Calculated properties

Task: estimate the HSE12 result for hexagonal YCu3Al2 (P6/mmm).
Answer: DOS within ~0.4 eV of EF 0.329 states/eV per atom

Q: What does DFT-PBEsol give for orthorhombic La2Au3Al4Si2 (Cmmm)?
A: The DOS within ~0.4 eV of EF is 0.375 states/eV per atom.

Q: What does DFT-PBEsol give for monoclinic Co2Pt4Ni3 (C2/m)?
A: The DOS within ~0.4 eV of EF is 1.292 states/eV per atom, the spin polarization near the Fermi level is -46.43 % and the largest local spin magnetic moment μ_spin is 1.892 μ_B.

Task: estimate the OFR2 result for Cd4Pt4Si3Ge (Pm).
Answer: DOS within ~0.4 eV of EF 0.318 states/eV per atom

Task: estimate the DFT-PBEsol result for a neutral oxygen vacancy (V_O) (next to 1 Ni) in tetragonal Ba2NiO4 (I4/mmm) (calculated in a cell of 35 atoms).
Answer: DOS within ~0.4 eV of EF 0.707 states/eV per atom

Q: What does MS0 give for monoclinic Sr7In3O2 (P2/m)?
A: The DOS within ~0.4 eV of EF is 0.422 states/eV per atom.

Q: What does MS0 give for a bromine dopant on a sulfur site (Br_S) (site 3 of 3) in trigonal HfZrS3Te (P-3m1) (1 out of 18)?
A: The DOS within ~0.4 eV of EF is 0.277 states/eV per atom.

Task: estimate the HSE12s result for a lanthanum dopant on a hafnium site (La_Hf) in hexagonal Hf2Cr3Si (P63/mmc) (1 out of 12).
Answer: DOS within ~0.4 eV of EF 0.617 states/eV per atom

Q: What does r2SCAN+SOC give for a cadmium dopant on an indium site (Cd_In) in D019 Ti3In (1 out of 6)?
A: The DOS within ~0.4 eV of EF is 1.170 states/eV per atom.

Task: estimate the DFT (LDA) result for hexagonal SrPd3CuB (P6/mmm).
Answer: DOS within ~0.4 eV of EF 0.292 states/eV per atom

Task: estimate the DFT-r2SCAN result for a bismuth dopant on a titanium site (Bi_Ti) in Ti2ZnN MAX phase (x_Bi = 25%).
Answer: DOS within ~0.4 eV of EF 0.440 states/eV per atom

Task: estimate the r2SCAN+SOC result for a neutral Pt vacancy in NbPtCu (P-6m2) (36-atom cell).
Answer: DOS within ~0.4 eV of EF 0.521 states/eV per atom

Q: What does LDA (VWN) give for 1T-PtSe2 (P-3m1) (remark: doubtful: the average over energy may be far from the value at the Fermi level itself, and can even change the other way)?
A: The DOS within ~0.4 eV of EF is 0.271 states/eV per atom.

Q: What does DFT-PBEsol give for Pd substituting for Ru (site 3 of 7) in Ru7Ir5 (P3m1) (14.3% Pd)?
A: The DOS within ~0.4 eV of EF is 0.945 states/eV per atom.

Q: What does vdW-DF3-opt1 give for a substitutional barium dopant (Ba_Nb) in Nb (x_Ba = 6.25%)?
A: The DOS within ~0.4 eV of EF is 1.303 states/eV per atom.

Q: What does DFT-r2SCAN give for monoclinic NbV2Ga2 (C2/m)?
A: The DOS within ~0.4 eV of EF is 0.599 states/eV per atom.